formula & symmetry & case & theory & result \\
\hline
ordered LiMg$_{0.5}$Hg$_{1.5}$ & P4/mmm & - & DFT (r2SCAN) & C$_{abs}$/V of a small sphere in water (400–700 nm) 9.2 μm²/μm³; C$_{abs}$/V of a small sphere in water (700–1350 nm) 1.9 μm²/μm³ \\
Cl6 Pu1 Rb1 Tl1 & Cc & - & r2SCAN+U & calculated lowest direct bandgap 1.66 eV; calculated fundamental gap including spin–orbit effects 1.55 eV \\
Ag1 Si1 Sr2 & P2$_1$/m & - & DFT (r2SCAN) & mean Bader basin volume V$_{Bader}$ of Sr 22.6 Å³; mean Bader basin volume V$_{Bader}$ of Ag 35.9 Å³; mean Bader basin volume V$_{Bader}$ of Si 39.4 Å³ \\
SrLaFeTiO6 & F-43m & - & r2SCAN+U & mean Bader basin volume V$_{Bader}$ of Sr 15.5 Å³; mean Bader basin volume V$_{Bader}$ of La 18.1 Å³; mean Bader basin volume V$_{Bader}$ of Fe 7.0 Å³; mean Bader basin volume V$_{Bader}$ of Ti 6.4 Å³; mean Bader basin volume V$_{Bader}$ of O 12.2 Å³ \\
Al2 Au1 Cu3 & C2/m & - & DFT (r2SCAN) & Cu 3d orbital occupancy per atom 9.8; Cu 3d-band center vs. E$_F$ (occupied states) -3.45 eV; Au 5d orbital occupancy per atom 9.6; Au 5d-band center vs. E$_F$ (occupied states) -6.02 eV; Al 3p orbital occupancy per atom 2.5; Al 3p-band center vs. E$_F$ (occupied states) -4.56 eV \\
Al3 Sb3 Sc10 & P-62m & 121Sb Mössbauer spectrum & DFT (r2SCAN) & isomer shift (IS) at the Sb site relative to InSb 1.67 mm/s; quadrupole coupling eQV_zz at the Sb site -4.90 mm/s; antimony electric field gradient (V$_{zz}$) 11.2 ×10²¹ V/m²; EFG asymmetry (Sb) 0.03 \\
F4 H1 N1 P2 & P2$_1$/c & - & hybrid DFT (HSE06) & calculated lowest direct bandgap 6.05 eV; calculated fundamental gap including spin–orbit effects 6.05 eV \\
CaGaIrO6 & P-31c & - & hybrid DFT (HSE06) & calculated lowest direct bandgap 0.26 eV \\